First-principles data

[DFT (r2SCAN)] YMn2C2 (space group Fddd): mean Bader basin volume (Y) = 14.0 Å³, mean Bader basin volume (Mn) = 10.2 Å³, mean Bader basin volume (C) = 12.6 Å³
[DFT (r2SCAN)] Ga16Fe3Y4 (space group P4/mmm): mean Bader basin volume (Y) = 15.2 Å³, mean Bader basin volume (Fe) = 14.0 Å³, mean Bader basin volume (Ga) = 18.8 Å³